{"compound": "PtTe₅", "space_group": "P2/m", "system": "(100) slab, 10.2 Å film", "method": "DFT-r2SCAN", "mean density of states in a window of roughly ±0.2 eV centred on EF [states/eV per atom]": 0.571}
{"compound": "AcKSeTe", "space_group": "R3m", "method": "SG4", "mh* (harmonic average over directions) [m0]": 0.531}